First-principles data

pristine Mo(110), reaction OctSH → C8H17S* + H* (by S-H scission; OctSH = 1-octanethiol), 1.54 nm² supercell by r2SCAN+rVV10 (remark: not checked against measurements) -> reaction energy from the separated reactants to the adsorbed products -4.33 eV